Computed values

At the PBE level, a CdSe5Zn4(100) slab in I-4m2 (6.1 Å film) shows a CBM depth below vacuum of 3.59 eV.

According to LDA, the (100) surface of YSc2InN4 in I-4m2 (4.6 Å film) has a valence band maximum below the vacuum level of 3.67 eV.

At the PBEsol level, a GeNiPd(100) slab in Pmn21 (7.8 Å film) shows an avg. NN distance r_NN of 2.406 Å, a separation of the film's two opposite outermost atomic planes of 6.520 Å and a closest atom–atom distance of 2.326 Å.

According to PBEsol, Ge5Si4Sn in Cm has a lattice parameter along the a axis of 13.26 Å, a b of 4.000 Å and a lattice parameter c of 9.796 Å.

At the PBEsol level, MnO3Se in Pnma (remark: not the ground state) shows a largest local magnetic moment (spin contribution) of 4.094 μB. In experiments on it, the ordered moment is 4.64 μB (perovskite, for Mn, 2.6 K, neutron powder diffraction).

At the PBE level, O substituting for N (site 3 of 4) in Zr3NbN4 in I4/mmm (6.25% O) shows a near-Fermi-level density of states (DOS, window half-width ≈ 0.4 eV) of 0.391 states/eV per atom.

At the LDA level, an O2Zr(100) slab in P42/nmc (5.4 Å film) shows a valence band maximum below the vacuum level of 4.95 eV.

According to PBE, a Si3Sn(11-20) slab in P3m1 (8.0 Å film, hydrogen-capped) (remark: doubtful: it includes the strain energy of another functional's geometry) has a surface energy referenced to the bulk and molecular H2 of 0.021 J/m².